Calculated properties

We ran HSEsol on a (001)-oriented slab of Pt2GeSi (about 11 Å thick (on the ordered crystal's own axes)) (remark: doubtful: this k-mesh is coarse for a metal) and found that its work function φ is 4.87 eV.
When a two-dimensional crystal of GeBi2Te4 (space group R-3m) (2 layers) is calculated with HSE06, the CBM depth below vacuum is 4.18 eV.
When a (10-10) slab of NiPt (space group R-3m) (6.2 Å film) is calculated with PBEsol (remark: doubtful: it includes the strain energy of another functional's geometry), the E_surf is 2.56 J/m^2.
We ran LDA on a (11-20) slab of hcp Y (space group P63/mmc) (9.0 Å film) and found that its E_surf is 1.21 J/m^2.
When a neutral H interstitial in HfZrN2 (space group P-6m2) (36-atom cell) is calculated with PBE, the maximum atomic displacement in the host lattice is 0.051 angstrom.
We ran PBE on Ta3W4Mo (space group Pmm2) and found that its DOS within ~0.4 eV of EF is 0.766 states/eV per atom.
When a (11-20) slab of MgZnO2 (space group R3m) (8.2 Å film) is calculated with r²SCAN, the ionization potential is 5.78 eV.
When PdSe (space group P42/m) is calculated with PBEsol (remark: doubtful: the average over energy may be far from the value at the Fermi level itself, and can even change the other way), the DOS within ~0.4 eV of EF is 0.216 states/eV per atom.
We ran PBE on hexagonal Ag2O (space group P-3m1) and found that its a-axis lattice constant is 3.196 angstrom, its c-axis lattice parameter is 4.984 angstrom, its mass density is 8.728 g/cm³, its average nearest-neighbour interatomic distance is 2.339 angstrom and its minimum interatomic distance is 2.339 angstrom. When it is measured, a = 3.072, c = 4.941 Å (CdI2 type (C6), high-pressure phase). When Ag2O (cubic, Pn-3m) is measured, the density is 7.2 g/cm³ (298 K).
We ran PBE on BaCO3 (space group R3m) and found that its a-axis lattice constant is 5.395 angstrom, its c-axis lattice parameter is 9.443 angstrom, its mass density is 4.130 g/cm³, its average nearest-neighbour interatomic distance is 1.595 angstrom and its minimum interatomic distance is 1.302 angstrom. Experiment gives BaCO3 (witherite, Pnma) a density of 4.3 g/cm³.
We ran PET-OMat-S (machine-learned potential) on Cd5S3SeTe (space group R3m) and found that its elastic modulus C44 is 13.20 GPa.
When neutral interstitial oxygen in Te (space group Pm-3m) (32-atom cell, from the pure elements) is calculated with PBEsol, the formation energy is -0.42 eV.